1. monoclinic MgZnHg₄Se₆ [Cm]: HLE16 calculated Eg^dir 0.857 eV
2. cubic zinc gallium sulfide [Fd3̄m]: HSE12 calculated Eg^dir 2.848 eV
3. triclinic C₁₈H₁₄O₂Se₂ [P1̄]: r2SCAN+D3(BJ) calculated Eg^dir 1.105 eV
4. BaCaZr2O6 [Amm2], on the lattice of BaCaTi2O6: r2SCAN calculated Eg^dir 4.226 eV
5. tetragonal carbon ditelluride [P4₂/mnm]: r2SCAN+rVV10+SOC calculated Eg^dir 1.436 eV
6. 2H-stannic sulfide, +3.6% shear strain between [1-100] and [11-20]: TASK calculated Eg^dir 2.704 eV; vs lab value: unstrained SnS2 (CdI2 type (C6), P-3m1): smallest direct gap 2.88 eV (direct transition, optical absorption)
7. CN6O [Pnma], +1.5% biaxial strain in the (001) plane: HSE06+D3(BJ) calculated Eg^dir 4.910 eV
8. tetragonal Sc₂OS₂ [P4/nmm], +3.6% biaxial strain in the (001) plane: WC (remark: doubtful: the gap is so narrow that the bands may be crossed or inverted) calculated Eg^dir 0.213 eV
9. SnGe2SSe5 [Cm], +2.4% biaxial strain in the (001) plane: HSE06+D3 calculated Eg^dir 1.244 eV, E(ε) − E(0) 13.30 meV atom⁻¹, mean in-plane stress (negative in compression) 3.424 GPa
10. monoclinic calcium orthosilicate [P2₁/m]: M06 calculated Eg^dir 7.109 eV
11. trigonal Hg₃Mg₅S₇Se [P3m1]: PBE0@PBE calculated Eg^dir 2.201 eV
12. monoclinic Bi₂SSeTe [Pm]: N12-SX calculated Eg^dir 0.868 eV
13. chalcopyrite zinc silicon diphosphide, -2.4% biaxial strain in the (110) plane: HSE06 calculated Eg^dir 1.667 eV, hole effective mass mh* harmonically averaged over directions 0.298 m_e, E(ε) − E(0) 13.96 meV atom⁻¹, mean in-plane stress (negative in compression) -4.974 GPa; vs lab value: unstrained ZnSiP2 (I-42d): smallest direct gap 2.96 eV (298 K), hole mass 0.4 m_e
14. triclinic C₆H₁₂N₂O₄ [P1̄], at 1 GPa: rVV10 calculated Eg^dir 3.002 eV
15. GaAl4PAs4 [R3m], +3.38% shear strain between [1-100] and [11-20]: WC calculated Eg^dir 1.318 eV
16. stannite CuMn₂InSe₄, +1% uniaxial strain along [110], other dimensions held: LC-ωPBE calculated Eg^dir 6.408 eV, maximum site-projected spin moment 4.544 μB